Calculated properties

DFT (r2SCAN) run on Sc4Ca2P3O2 (I4/mmm, No. 139) finished: average Bader charge of Ca = 1.43 e, average Bader charge of Sc = 1.59 e, average Bader charge of P = -2.08 e, average Bader charge of O = -1.49 e
DFT (r2SCAN) run on In3Ni2Ti3 (P-62m, No. 189) finished: average Bader charge of Ti = 1.23 e, average Bader charge of Ni = -1.18 e, average Bader charge of In = -0.45 e
DFT (r2SCAN) run on PdMgY (P-62m, No. 189) finished: average Bader charge of Y = 1.59 e, average Bader charge of Mg = 1.33 e, average Bader charge of Pd = -2.91 e
DFT (r2SCAN) run on La2Co2Zn3 (C2/m) finished: average Bader charge of La = 1.21 e, average Bader charge of Co = -0.70 e, average Bader charge of Zn = -0.34 e
r2SCAN+rVV10 run on C14H17NO (P-1) finished: average Bader charge of C = 0.03 e, average Bader charge of H = 0.06 e, average Bader charge of O = -0.79 e, average Bader charge of N = -0.69 e
DFT (r2SCAN) run on Pb7In8Sr21 (Fm-3m, No. 225) finished: average Bader charge of Sr = 1.29 e, average Bader charge of In = -1.33 e, average Bader charge of Pb = -2.36 e
DFT (r2SCAN) run on Zn8IrSc3 (R3m, No. 160) finished: average Bader charge of Sc = 1.50 e, average Bader charge of Ir = -1.31 e, average Bader charge of Zn = -0.40 e
r2SCAN+U+rVV10 run on MnBrCl (C2/m, No. 12) finished: average Bader charge of Mn = 1.40 e, average Bader charge of Br = -0.67 e, average Bader charge of Cl = -0.73 e
DFT (r2SCAN) run on Ga4Ru5Mn (P4/mmm, No. 123) finished: average Bader charge of Mn = 0.74 e, average Bader charge of Ru = -0.58 e, average Bader charge of Ga = 0.54 e
DFT (r2SCAN) run on PbZrV2O8 (P-3m1) finished: average Bader charge of Pb = 1.56 e, average Bader charge of Zr = 2.75 e, average Bader charge of V = 2.28 e, average Bader charge of O = -1.11 e
DFT (r2SCAN) run on Cd2GeP4 (Pnma, No. 62) finished: average Bader charge of Cd = 0.66 e, average Bader charge of Ge = 0.71 e, average Bader charge of P = -0.51 e
DFT (r2SCAN) run on CoYSi (P4/nmm, No. 129) finished: average Bader charge of Y = 1.56 e, average Bader charge of Co = -0.62 e, average Bader charge of Si = -0.94 e
r2SCAN+rVV10 run on LuKGeS3 (P21/m, No. 11) finished: average Bader charge of K = 0.83 e, average Bader charge of Lu = 1.97 e, average Bader charge of Ge = 0.74 e, average Bader charge of S = -1.18 e
DFT (r2SCAN) run on Mg3Ti2O7 (Cmc21) finished: average Bader charge of Mg = 1.76 e, average Bader charge of Ti = 2.34 e, average Bader charge of O = -1.42 e
r2SCAN+rVV10 run on C8H8Br2O2 (P21/c, No. 14) finished: average Bader charge of C = 0.24 e, average Bader charge of H = 0.07 e, average Bader charge of O = -1.16 e, average Bader charge of Br = -0.06 e
DFT (r2SCAN) run on GaInCu6 (Pmm2, No. 25) finished: average Bader charge of Cu = -0.10 e, average Bader charge of In = 0.37 e, average Bader charge of Ga = 0.22 e
DFT (r2SCAN) run on CsBePO4 (caesium beryllium phosphate) (Pnma, No. 62) finished: average Bader charge of Cs = 0.90 e, average Bader charge of Be = 1.78 e, average Bader charge of P = 3.91 e, average Bader charge of O = -1.65 e
r2SCAN+rVV10 run on SnInBiBr6 (P-31c, No. 163) finished: average Bader charge of Bi = 1.52 e, average Bader charge of In = 0.79 e, average Bader charge of Sn = 1.20 e, average Bader charge of Br = -0.58 e
r2SCAN+rVV10 run on InNaBr4 (P212121, No. 19) finished: average Bader charge of Na = 0.89 e, average Bader charge of In = 1.46 e, average Bader charge of Br = -0.59 e
DFT (r2SCAN) run on Sc6Ru5Cu (Immm) finished: average Bader charge of Sc = 1.48 e, average Bader charge of Ru = -1.58 e, average Bader charge of Cu = -1.01 e
DFT (r2SCAN) run on TaPdBa2O6 (Fm-3m, No. 225) finished: average Bader charge of Ba = 1.60 e, average Bader charge of Pd = 1.31 e, average Bader charge of Ta = 2.91 e, average Bader charge of O = -1.24 e
DFT (r2SCAN) run on Cu2ZrCa (P4/mmm, No. 123) finished: average Bader charge of Ca = 1.29 e, average Bader charge of Zr = 1.34 e, average Bader charge of Cu = -1.31 e
r2SCAN+rVV10 run on ThAgKCl6 (P-31c, No. 163) finished: average Bader charge of K = 0.87 e, average Bader charge of Ag = 0.63 e, average Bader charge of Th = 2.63 e, average Bader charge of Cl = -0.69 e
r2SCAN+rVV10 run on C5H6BrNO4S (P21/c) finished: average Bader charge of C = -0.03 e, average Bader charge of H = 0.11 e, average Bader charge of O = -0.92 e, average Bader charge of N = 0.48 e, average Bader charge of S = 2.66 e, average Bader charge of Br = 0.04 e